Simulation summary

Compound	Symmetry	System	Functional	Remark	Result	experiment
ZnCdCl4	-	atomically thin sheet	revPBE	-	VBM depth below vacuum 7.8 eV	-
FeRu	P4/mmm	(110) surface, 3.6 Å film	PBE	doubtful	work function 4.4 eV	-
TaLi2SbO6	R3, No. 146	Mo_{Ta}, 1 in 4	PBEsol	-	ΔE_sub 3.9 eV	-
Sb4SeTe5	P-1, No. 2	neutral Vac_{Sb} (next to 1 Se and 5 Te), 30-atom cell	r2SCAN+D3(BJ)	-	computed largest eigenvalue gap in the neighborhood of the Fermi level 0.347 eV; computed gap between the highest occupied and lowest unoccupied levels 0.000 eV	-
GeSiO4(001)	P-421m, No. 113	16.7 Å film	HSE06	-	VBM depth below vacuum 7.7 eV	-
metacinnabar (mercury sulfide)	-	(110) slab, 10.4 Å film	r²SCAN	-	VBM depth below vacuum 5.8 eV	HgS (phase not stated): ionisation energy = 5.9 eV (photoelectric threshold)
Al3Cu(010)	C2/m, No. 12	7.0 Å film	LDA	-	density of states within about 0.2 eV of the Fermi energy 0.412 states/eV per atom	-
SnGe3	Cm, No. 8	-	LDA	-	density of states within about 0.4 eV of the Fermi energy 0.081 states/eV per atom	-
GaSc3N4(100)	I4/mmm, No. 139	9.0 Å film	LDA	-	computed energy gap 0.9 eV	-
AlSr3N3	P63/m, No. 176	-	PBE	-	elastic stiffness coefficient c44 36.84 GPa; Voigt-Reuss-Hill Poisson ratio ν_VRH 0.249; longitudinal acoustic velocity (polycrystalline average) 4.997 km s⁻¹; polycrystalline transverse sound velocity 2.888 km s⁻¹; Debye temperature from elastic constants 354.6 K	-
W2Mo	I4/mmm	(001) surface, 9.5 Å film	PBEsol	-	surface energy γ 4.3 J m-2	-
α-cristobalite silica(100)	P41212, No. 92	7.6 Å film	HSE06	-	computed energy gap 7.4 eV	bulk SiO2 (phase not stated): band gap = 9.0 eV (indirect)